Computed values

With rev-vdW-DF2, we obtain for trigonal Ge3Ta5C5Sn3 (P3m1, No. 156) (at 8 GPa) a change in volume of -6.423 %. Calculations on trigonal PtSeTe (P3m1, No. 156) (at 0.5 GPa) with PBE+D3(BJ) yield a change in volume of -0.673 %. Calculations on trigonal Ga2PAs (P3m1, No. 156) (at 4.5 GPa) with DFT-PBEsol yield a change in volume of -5.087 %. With DFT-PBEsol, we obtain for rhombohedral indium gallium nitride (InGaN2) (R-3m, No. 166) (at 8 GPa) a change in volume of -3.603 %. With DFT-PBE, we obtain for trigonal chromium telluride (Cr5Te8) (P-3m1, No. 164) (at 0.5 GPa) a change in volume of -1.344 %. Calculations on tetragonal dihafnium nitride (P4_2/mnm, No. 136) (at 16 GPa) with DFT-r2SCAN yield a change in volume of -6.453 %. Calculations on Pb3C2Ge (P3m1) (at 3 GPa) with DFT-PBEsol yield a change in volume of -4.262 %. With DFT-r2SCAN, we obtain for hexagonal mercury zinc sulfide (HgZnS2) (P6_3mc, No. 186) (at 3 GPa) a change in volume of -4.128 %. With DFT-r2SCAN, we obtain for trigonal tantalum niobium nitride (TaNb2N3) (P-3m1, No. 164) (at 10 GPa) a change in volume of -2.823 %. Calculations on CuPt-ordered GaAlAs2 (R3m) (at 1 GPa) with DFT-PBE yield a change in volume of -1.492 %. Calculations on Rb4PCl (P-6m2) (at 0.5 GPa) with DFT-PBEsol yield a change in volume of -3.768 %. Calculations on tetragonal lead calcium titanium oxide (PbCaTi2O6) (P4/mmm, No. 123) (at 4.5 GPa) with DFT-PBE yield a change in volume of -2.426 %. With DFT-PBEsol, we obtain for trigonal indium aluminum antimonide (InAl2Sb3) (P3m1, No. 156) (at 4.5 GPa) a change in volume of -7.322 %. Calculations on Co2NiSi6 (P-3m1) (at 6 GPa) with DFT-PBEsol yield a change in volume of -2.932 %. With DFT-r2SCAN, we obtain for tetragonal scandium titanium nitride (ScTiN2) (P4/mmm, No. 123) (at 10 GPa) a change in volume of -3.659 %. Calculations on rhombohedral gallium aluminum oxide (GaAlO3) (R-3, No. 148) (at 3 GPa) with DFT-PBEsol yield a change in volume of -1.257 %.